First-principles data

With GGA-PBE, we obtain for LaReN$_2$ (I$\bar{4}$2d) a mass per unit volume of 9.97 g/cm^3, an atomisation energy per atom of 6.06 eV atom⁻¹ and a D(E$_F$) of 0.65 per eV per atom.

Calculations on VMnRh$_2$ (Fm$\bar{3}$m) (double counting: fixed, kelvin: 600) with PBEsol+DMFT at 600 K with a fixed double counting yield a relative DMFT spectral weight of the magnetic ions at the poorer gap edge (taken as 0 for no gap or a gap set by a wide band) of 0.0 %.

With PBEsol+U, of the electrons alone, at long wavelengths, we obtain for LiMnVCl$_6$ (P312) (remark: relaxed again to a c axis 8% longer than its try's) an optical index n of 1.827 and a birefringence δ of 0.264.

With r2SCAN+rVV10, we obtain for ScPuS3 (Pnma) a V$_{avg}$ (vs. Li, lower cutoff 0.05 V) of 0.45 V, a specific capacity for lithium down to 0.05 V of 417 mAh/g and a volume expansion on discharge to 0.05 V vs. Li metal of 71 %.

Calculations on SrFe$_2$Se$_4$ (Ama2) with r2SCAN+rVV10 yield a highest magnetic moment on any atom of 3.41 μ_B, a saturation magnetization of 0.00 T and a min(E$_{non}$-FM) − E$_{FM}$ of -447 meV per magnetic atom.

Calculations on Sr$_3$FeRuO$_7$ (I4mm) with r²SCAN yield a mass per unit volume of 5.67 g/cm^3, an energy above the convex hull of competing phases of 31 meV atom⁻¹, an atomisation energy per atom of 5.35 eV atom⁻¹ and a D(E$_F$) of 0.18 per eV per atom.

With r2SCAN+rVV10, we obtain for RbSb$_2$O$_5$F (Cm) an enthalpy of formation of -1.84 eV atom⁻¹.

Calculations on Cs$_2$(BF$_4$)Cl (I4/mcm) with r²SCAN yield an enthalpy of formation of -2.96 eV atom⁻¹.

With HSE, we obtain for SiHTe (R$\bar{3}$) a calculated min. direct gap of 2.76 eV.

With r2SCAN+D4, we obtain for S$_3$O$_5$F$_6$ (P1) a volume of 14.6 Å³/atom.

With HSE, we obtain for LaAcN3 (I213) a calculated E$_{gap}$ of 0.55 eV.

With r²SCAN, we obtain for Mn3GaAs2 (Cmcm) an enthalpy of formation of -0.31 eV atom⁻¹.

With GGA-PBE, we obtain for Li$_2$ReN$_3$ (Cmc2$_1$) an enthalpy of formation of -0.42 eV atom⁻¹.

With r²SCAN, we obtain for CsScTe$_2$ (I$\bar{4}$2d) an enthalpy of formation of -1.35 eV atom⁻¹.

Calculations on NaTiSe2 (R-3m) with r2SCAN+rVV10 (remark: the magnetic order is undecided) yield a magnetization M of 0.00 μ_B/atom.

With r²SCAN, we obtain for RbNa(N$_3$)$_2$ (C2/c) a magnetization M of 0.00 μ_B/atom.

With r²SCAN, we obtain for TaMnB2 (Pmc21) a volume of 10.1 Å³/atom.

Calculations on Ca$_2$FeCrO$_6$ (P2$_1$/c) with r2SCAN+U yield a calculated E$_{gap}$ of 0.47 eV.

With r2SCAN+D3, we obtain for Br (Cmcm) a mass per unit volume of 4.20 g/cm^3, an energy above the convex hull of competing phases of 120 meV atom⁻¹ and a D(E$_F$) of 0.29 per eV per atom. When Br2 (orthorhombic, Cmce) is measured, the density is 4.2 g/cm³ (0 K).

With HSE06+D3, we obtain for Ir$_3$PSe$_4$ (Cc) an enthalpy of formation of -0.54 eV atom⁻¹.

Calculations on Ba$_2$InPaO$_6$ (Fm$\bar{3}$m) with r²SCAN yield a magnetization M of 0.00 μ_B/atom.

Calculations on ThNF (P4/nmm) with r²SCAN yield a mass per unit volume of 8.97 g/cm^3, an energy above the convex hull of competing phases of 131 meV atom⁻¹ and an atomisation energy per atom of 6.85 eV atom⁻¹.

With r²SCAN, we obtain for La$_2$Co$_3$ (Cmce) a mass per unit volume of 7.56 g/cm^3, an atomisation energy per atom of 4.43 eV atom⁻¹ and a D(E$_F$) of 0.69 per eV per atom.

With G0W0 with the Bethe-Salpeter equation (from r2SCAN), we obtain for RbBe$_2$PS (I4mm) a lowest zero-momentum exciton energy E$_X$ (G0W0/BSE) of 3.24 eV and a calculated excitonic binding energy entering the optical bandgap of 0.24 eV.